DFT results

Sn4OF6 in P212121
functional: DFT-r2SCAN
powder SHG coefficient: 0.38 pm/V
largest second-harmonic generation d coefficient for all-parallel polarisations: 0.51 pm/V
nonlinear optical Miller delta δM: 0.027 pm/V

Ba2MnInS5 in Cmc21
functional: r2SCAN+rVV10
remark: has imaginary modes
frequency of the most unstable phonon mode: -15 cm^-1
high-frequency edge of the phonon DOS: 363 cm^-1
frequency of the uppermost LO branch as q → 0: 361 cm^-1

Ti2FePdSb2 in I-42d, no. 122
functional: DFT-r2SCAN
titanium phonon band centre: 218 cm^-1
iron phonon band centre: 230 cm^-1
palladium phonon band centre: 159 cm^-1
antimony phonon band centre: 152 cm^-1

NbCoSn in F-43m, no. 216
functional: DFT-r2SCAN
square of the largest thickness-shear coupling factor k: 10.0 %
maximum effective transverse piezoelectric coefficient e31,f: 2.02 C/m²
largest piezoelectric energy harvesting (PEH) figure of merit: 12.9 GPa

CoTiF6 in R-3, no. 148, evaluated at temperature T = 300 K
functional: r2SCAN+U
lattice contribution to the thermal conductivity along a within one grain of size 100 nm: 3.3 W/(m K)
κL ∥ b (within one 100 nm grain): 3.3 W/(m K)
intragranular κ_lat along the c axis (grain size 100 nm): 4.2 W/(m K)

MnGa2WO8 in Cmmm, no. 65
functional: r2SCAN+U
manganese phonon band centre: 328 cm^-1
gallium phonon band centre: 223 cm^-1
tungsten phonon band centre: 182 cm^-1
oxygen phonon band centre: 480 cm^-1

CuGeSiP3 in Cm, no. 8
functional: DFT-r2SCAN
rms displacement of Cu along the a axis at 298 K: 0.088 Å
rms vibrational amplitude of Cu in the b direction at 298 K: 0.092 Å
√⟨u_c²⟩ of Cu at 298 K: 0.089 Å
rms displacement of Ge along the a axis at 298 K: 0.077 Å
rms vibrational amplitude of Ge in the b direction at 298 K: 0.078 Å
√⟨u_c²⟩ of Ge at 298 K: 0.077 Å

Ca2MgSi2O7 in P-421m, electrons
functional: HSE06 + SOC
Seebeck coefficient α for a doping density of 1e+18/cm³ at 300 K: -399 uV/K
Seebeck coefficient α for a doping density of 1e+19/cm³ at 300 K: -209 uV/K
Seebeck coefficient α for a doping density of 1e+20/cm³ at 300 K: -67 uV/K

LaGeSbO6 in P312, no. 149
functional: DFT-r2SCAN
refractive index for light polarized perpendicular to the c axis: 1.939
refractive index for polarisation parallel to the c-axis: 1.882

SrGa2B2O7 in Cmcm, no. 63, holes
functional: r2SCAN + SOC
remark: The holes are so heavy that they may hop rather than move in bands, which the calculation assumes
Seebeck coefficient α for a doping density of 1e+18/cm³ at 900 K: 857 uV/K
Seebeck coefficient α for a doping density of 1e+19/cm³ at 900 K: 659 uV/K
Seebeck coefficient α for a doping density of 1e+20/cm³ at 900 K: 460 uV/K
Seebeck coefficient α for a doping density of 1e+21/cm³ at 900 K: 262 uV/K

gamma-MnO(OH) in P21/c, at 300 K
functional: r2SCAN+U
lattice contribution to the thermal conductivity along a within one grain of size 100 nm: 12 W/(m K)
κL ∥ b (within one 100 nm grain): 5.7 W/(m K)
intragranular κ_lat along the c axis (grain size 100 nm): 12 W/(m K)

CdIn4As4Se in R3m, at 300 K
functional: r2SCAN+rVV10
lattice component of thermal conductivity (κl): 9.7 W/(m K)
lattice thermal conductivity without isotope scattering: 9.8 W/(m K)
lattice thermal conductivity of a polycrystal with 100 nm grains: 4.1 W/(m K)
lattice heat diffusivity: 6.9 mm²/s
isochoric heat capacity per unit volume: 1.40 MJ/(m³ K)
mode-heat-capacity-weighted average anharmonic linewidth as a percentage of frequency: 1.4